Calculated properties

Task: estimate the LAK ΔSCF on r2SCAN geometries result for an In atom (neighbours O at 2.09, 2.14, 2.19, 2.22, 2.36 and 2.52 Å; nearest metal Ga at 3.25 Å) in a-InGaZnO₄ cooled at a rate of 3 × 10¹² K/s (pristine structure from quench run 4) (remark: not checked against measurements; a learned potential made the glass).
Answer: In 3d BE shift vs. mean In BE of the defect-free film 0.14 eV

Task: estimate the HSE06 ΔSCF on r2SCAN geometries result for an In atom (neighbours O at 2.04, 2.08, 2.19, 2.19 and 2.33 Å; nearest metal In at 3.17 Å; 2.91 Å from the defect) at interstitial H (charge +1; as a hydroxyl; nearest metals In at 2.6 Å, In at 2.8 Å, In at 2.9 Å, In at 3.2 Å and In at 3.3 Å) in amorphous In2O3 (remark: not checked against measurements; a learned potential made the glass; without the cell's charged background, about 0.2 eV higher per unit of positive charge).
Answer: In 3d BE shift vs. mean In BE of the defect-free film 0.07 eV